Calculated properties

Formula  Case  Theory  Remark  Result
(0001) surface of wurtzite CoO bearing 5.7 bridging OH groups per square nanometre, representing cobalt native oxide  reaction MoO2Cl2 → MoO2Cl* + Cl*, 1.40 nm² cell  HSE06-D3(BJ)//r2SCAN+rVV10  not checked against measurements; other bonds change too  energy of the adsorbed products relative to the separated reactants -3.25 eV
lithium- and boron-codoped wurtzite ZnO, with 8.33% and 8.33% of cation sites occupied, respectively  stress-free, one quasi-random Zn40Li4B4O48 cell, single domain  r2SCAN+rVV10  -  clamped-ion contribution to the piezoelectric constant e33 -0.60 C m⁻²; e33 (internal-strain contribution) 2.07 C m⁻²; clamped-ion component C33 of the elastic tensor 334 GPa
amorphous Al2O3 with 7.2 OH per nm²  reaction [C8H17S]* + MoCl5 → Cl* + [C8H17S]MoCl4 at a full inhibitor layer of 1-octanethiol (bound by OctSH + OH* → C8H17S* + H2O; 4.5 per nm²), 1.11 nm² cell  optB88-vdW//r2SCAN+rVV10  not checked against measurements; one patch of a glass that a learned potential made; the slab has a lower form  energy of the adsorbed products relative to the separated reactants -1.15 eV
NH₂/NH-terminated amorphous Si₃N₄ (4.3 NH₂/nm², 4.3 NH/nm²)  reaction Hf(NEtMe)4 → HfC12H32N4* (in which the surface's N-Si bond parts; Hf(NEtMe)4 = tetrakis(ethylmethylamido)hafnium), 2.33 nm² cell, gas at 10 Pa  transition-state theory on r2SCAN+rVV10  this method missed its lab check on sticking probabilities; its edge-sharing tetrahedra may be unusually reactive; one patch of a glass that a learned potential made; other bonds change too; the slab has a lower form; with estimated vibrations  log10 of the net turnover frequency in s⁻¹ at 150 °C, neglecting competing reactions -7.7; log10 of the net turnover frequency in s⁻¹ at 250 °C, neglecting competing reactions -7.2; log10 of the net turnover frequency in s⁻¹ at 350 °C, neglecting competing reactions -6.8; log10 of the net turnover frequency in s⁻¹ at 450 °C, neglecting competing reactions -6.5
free pair of neutral yttrium atoms  lowest electronic state found, relative to the separate atoms  scalar-relativistic PBE0  not checked against measurements  interaction potential at an internuclear distance of 2.2 Å 0.126 eV; interaction potential at an internuclear distance of 2.4 Å -0.540 eV; interaction potential at an internuclear distance of 2.6 Å -1.055 eV
amorphous In-Zn oxide (In:Zn = 1:1)  O atom (bonded to 3 In and 1 Zn; 3.07 Å from the defect) at an O vacancy holding one H (charge +1; as H on metal; the missing O was bonded to 3 In and 1 Zn; nearest metals Zn at 1.9 Å, In at 2.2 Å, In at 2.6 Å, In at 2.7 Å and Zn at 2.7 Å)  r2SCAN meta-GGA  such values missed their lab check; a learned potential made the glass  ¹⁷O quadrupole coupling C_Q (eQV_zz/h) -2.70 MHz; quadrupolar asymmetry parameter ηQ 0.37
zero-bias junction of w-Ga₀.₆₇Sc₀.₃₃N(0001) with N-terminated TaN(111) on both sides  8 cation planes thick, ordered alloy with zigzag chains of the rarer cation, rock-salt TaN strained to fit the film, abrupt single-domain model  PBEsol on r2SCAN+rVV10 geometries  not checked against measurements; the electrode is strained by up to 6.5%; an electrode reconstructed  out-of-plane electric field in the film (negative when opposite to the polarization) -1.8 MV/cm
an interstitial N2 molecule in amorphous In-Ga-Zn oxide (In:Ga:Zn = 3:2:1)  charge 0, as an N2 molecule, with N bonded to Zn at 2.43 Å, and N bonded to no metal  r2SCAN meta-GGA  a learned potential made the glass  length of the N-N bond 1.095 Å; harmonic frequency of the defect's highest localized mode with the host clamped 2367 cm⁻¹; average Bader charge of those N atoms -0.05 e